Calculated properties

crystal & symmetry & case & functional & remark & formation energy per atom [eV per atom] & lab value \\
\hline
Co15Al4 & P4/mmm & - & LAK & doubtful: it includes the strain energy of another functional's geometry & 0.00 & - \\
AlNbC2 & P3m1 & - & PET-OMat-S (machine-learned potential) & - & 0.12 & - \\
WTeO6 & P4mm & - & DFT-PBE & - & -1.20 & - \\
HfTaWC & P-6m2 & - & LAK & doubtful: it includes the strain energy of another functional's geometry & -0.19 & - \\
Co4GeSi3 & R3 & - & DFT-r2SCAN & - & -0.37 & - \\
Y3CF5 & P-62m & - & AM05 & - & -2.99 & - \\
Cu2ClBr & P3m1 & - & DFT (LDA) & doubtful: it includes the strain energy of another functional's geometry & -0.42 & - \\
Ge2SnC3 & P3m1 & - & rev-vdW-DF2 & - & 0.82 & - \\
ZrMoSi2 & Pmm2 & - & DFT-r2SCAN & - & -0.32 & - \\
YBi2 & Cmcm & - & PET-OMat-S (machine-learned potential) & - & -0.51 & - \\
CoNi & Pm-3m & - & AM05 & - & 0.17 & - \\
Nd2ZnO4 & I4/mmm & - & DFT-PBE & - & -2.61 & - \\
HfZr3N4 & Cmmm & - & PET-OMat-S (machine-learned potential) & - & -1.82 & - \\
GeNb3C3Sn & P3m1 & - & DFT-r2SCAN & doubtful: it includes the strain energy of another functional's geometry & 0.15 & - \\
MgCd4Se3Te2 & R3m & - & SCAN & doubtful: it includes the strain energy of another functional's geometry & -0.72 & - \\
sodium hydroxide & Pbcm & - & SevenNet-l3i5 (machine-learned potential) & - & -1.31 & NaOH (Cmcm): formation enthalpy = -427 kJ/mol (298 K) \\
Hf2NbCN2 & Imm2 & - & PET-OMAD-S (machine-learned potential) & - & -1.48 & - \\
GeBi2Ga2Te7 & P-3m1 & - & DFT-PBE & doubtful: it includes the strain energy of another functional's geometry & -0.17 & - \\
Cd2LaSbO6 & R-3 & - & revTPSS & doubtful: it includes the strain energy of another functional's geometry & -1.83 & - \\
In4Se3S & P3m1 & - & PBE+D4 & doubtful: it includes the strain energy of another functional's geometry & -0.50 & - \\
Cu2Ni & I4/mmm & - & PET-OMat-S (machine-learned potential) & - & 0.01 & - \\
Zn2TaNb3Ge4Sb2 & I4mm & - & DFT-PBEsol & - & -0.12 & - \\
In4GaAlN6 & Cm & - & PET-MAD-S 1.6 (machine-learned potential) & - & -0.41 & - \\
gamma′-Fe4C & - & spins ferromagnetic & DFT-PBE & - & 0.12 & - \\
TaNb4C5 & C2/m & - & DFT-PBEsol & - & -0.65 & - \\
Sb2Br2ClI3 & - & two-dimensional structure & PET-MAD-S 1.6 (machine-learned potential) & - & -0.69 & - \\
HfZrS3O & Imma & Imm2 order with 36% unlike pairs & DFT-PBE & - & -1.87 & - \\
Sn2Pb2S3Te & - & two-dimensional structure & SCAN & doubtful: it includes the strain energy of another functional's geometry & -0.41 & - \\
Cd2I3Cl & R-3m & - & PET-OMAD-S+D3(BJ) (machine-learned potential) & - & -0.94 & - \\
Ruddlesden-Popper K3Ni2F7 & - & - & PBE+U & - & -2.73 & - \\
NbTi2Al6 & C222 & - & PET-OMat-S (machine-learned potential) & - & -0.16 & - \\
CoTi2 & P-3m1 & - & DFT-PBE & - & -0.04 & - \\